Compound & Space group & Case & Theory & Calculated smallest valence-to-conduction band gap at the same k-point [eV] \\
\hline
LuYAl2O6 & P-3m1 & on the lattice of TiYAl2O6 & DFT-PBE & 4.318 \\
KLaHf$_{2}$O$_{6}$ & C2/m & - & HSE06@PBE & 5.284 \\
calcium chromate (CaCrO$_{4}$) & I4$_{1}$/amd & - & RPBE & 2.320 \\
ordered Ge$_{0.375}$Si$_{0.625}$ & Cmm2 & +1.6% axial strain in the [010] direction & PBE0@PBE & 1.502 \\
Ti$_{2}$CO$_{2}$ & I$\bar{4}$m2 & at p = 2 GPa & DFT-PBE & 0.965 \\
SnZnSSe & - & 2D sheet, uniaxially strained in-plane by +2%, normal to a shortest lattice vector, remaining dimensions unchanged & DFT-PBEsol & 0.791 \\
Na$_{2}$PtH$_{6}$ & Fm$\bar{3}$m & +3% biaxial strain parallel to (001), zero out-of-plane strain & rVV10 & 4.158 \\
double perovskite Cs2AgAsCl6 & Fm-3m & -1.2% uniaxial strain along [001] & DFT-PBEsol & 2.252 \\